DFT results

optB88-vdW predicts that neutral Ag_Pt in tetragonal Pt4Ag5 (I4/mmm, #139) (27-atom cell) has an electronic density of states near the Fermi level (within about 0.4 eV) of 0.581 states/eV per atom.

v2-sregTM predicts that La_Ta in Ta2GaC MAX phase (P63/mmc, #194) (1 in 16) has an electronic density of states near the Fermi level (within about 0.4 eV) of 0.370 states/eV per atom.

DFT-PBEsol gives trigonal In4Ga2N3As3 (P3m1, #156) an electronic density of states near the Fermi level (within about 0.4 eV) of 0.155 states/eV per atom.

DFT-PBEsol predicts that Sn_Ta (site 1 of 2) in orthorhombic Ta2W2MoSi10 (Fmm2, #42) (1 in 6) has an electronic density of states near the Fermi level (within about 0.4 eV) of 0.197 states/eV per atom.

r2SCAN+SOC gives In_Ge in hexagonal Hf3Zr2Ge3 (P63/mcm, #193) (1 in 12) an electronic density of states near the Fermi level (within about 0.4 eV) of 0.486 states/eV per atom.

DFT-r2SCAN predicts that Zr substituting for Sc (next to 3 Al, 4 Cu, 1 Ir and 6 Sc) in Sc4IrCu2Al (R-3m) (1 in 16) has an electronic density of states near the Fermi level (within about 0.4 eV) of 0.575 states/eV per atom.

DFT-PBEsol predicts that triclinic Y6Pb3GeSi4 (P1, #1) has an electronic density of states near the Fermi level (within about 0.4 eV) of 0.470 states/eV per atom and a formation energy referenced to the C2/m phases of Y3Ge2Si2 and Y3Pb2Si2 of 14.71 meV per atom.

HSE12s predicts that a neutral Ta vacancy in TaW6Al (P4/mmm) (32-atom cell) has an electronic density of states near the Fermi level (within about 0.4 eV) of 0.587 states/eV per atom.

r2SCAN+rVV10 predicts that Li_Au in rhombohedral Mn2AuC (R-3m, #166) (14.3% Li) has an electronic density of states near the Fermi level (within about 0.4 eV) of 0.373 states/eV per atom, a spin polarization near the Fermi level of -45.53 %, a total magnetic moment per cell of 39.31 μ_B and a maximum spin magnetic moment on a single atom of 2.940 μ_B.

DFT-PBEsol gives La2Ir4CuAs3 (P-4m2) an electronic density of states near the Fermi level (within about 0.4 eV) of 0.448 states/eV per atom.

vdW-DF-C09 gives monoclinic MnIr5 (P2/m, #10) an electronic density of states near the Fermi level (within about 0.4 eV) of 0.977 states/eV per atom, a spin polarization near the Fermi level of 11.89 % and a maximum spin magnetic moment on a single atom of 2.044 μ_B.

DFT-r2SCAN predicts that neutral V_In (site 1 of 2) in tetragonal Au2In2BiSb (P-4m2, #115) (24-atom cell) has an electronic density of states near the Fermi level (within about 0.4 eV) of 0.399 states/eV per atom.

r2SCAN+D3(BJ) gives neutral V_S in hexagonal ordered NbS0.5Se1.5 (P-6m2, #187) (36-atom cell) an electronic density of states near the Fermi level (within about 0.4 eV) of 0.629 states/eV per atom.

HSE12s gives orthorhombic Hf2Zn3Ga (Pmm2, #25) an electronic density of states near the Fermi level (within about 0.4 eV) of 0.352 states/eV per atom.

DFT-r2SCAN predicts that neutral V_Ag (next to 4 Ag, 5 Hf and 1 Pd) in tetragonal Hf2PdAg3 (P4mm, #99) (24-atom cell) has an electronic density of states near the Fermi level (within about 0.4 eV) of 0.423 states/eV per atom.

BEEF-vdW gives neutral O_i in tetragonal NiCu3 (P4/mmm, #123) (32-atom cell) an electronic density of states near the Fermi level (within about 0.4 eV) of 0.688 states/eV per atom.

WC gives Mo2Ru3Ni (P-6m2) an electronic density of states near the Fermi level (within about 0.4 eV) of 1.167 states/eV per atom, a maximum spin magnetic moment on a single atom of 0.000 μ_B and a spin polarization near the Fermi level of -2.53 %.

DFT-HSE06 gives As_Si in tetragonal Ti2RhSi2 (P4/mbm, #127) (1 in 12) an electronic density of states near the Fermi level (within about 0.4 eV) of 0.298 states/eV per atom.

DFT-HSE06 predicts that P_Se in cubic Se (selenium) (Pm-3m, #221) (1 in 32) has an electronic density of states near the Fermi level (within about 0.4 eV) of 0.454 states/eV per atom.

DFT (LDA) gives triclinic TlCr3Se5 (P-1, #2) an electronic density of states near the Fermi level (within about 0.4 eV) of 0.277 states/eV per atom, a spin polarization near the Fermi level of 77.77 % and a maximum spin magnetic moment on a single atom of 3.249 μ_B.

HSE06+D3(BJ) gives trigonal Zr3SSe4Te (P3m1, #156) (remark: doubtful: the average over energy may be far from the value at the Fermi level itself, and can even change the other way) an electronic density of states near the Fermi level (within about 0.4 eV) of 0.109 states/eV per atom.

OFR2 predicts that hexagonal Zr2Ge (P-62m, #189) has an electronic density of states near the Fermi level (within about 0.4 eV) of 0.701 states/eV per atom.

DFT-r2SCAN gives neutral V_Pd (site 2 of 5) in tetragonal Pd12Zn3Bi (P4/mmm, #123) (32-atom cell) an electronic density of states near the Fermi level (within about 0.4 eV) of 0.737 states/eV per atom.

DFT-PBEsol predicts that Rh4PtGa5 (P4/mmm) has an electronic density of states near the Fermi level (within about 0.4 eV) of 0.350 states/eV per atom.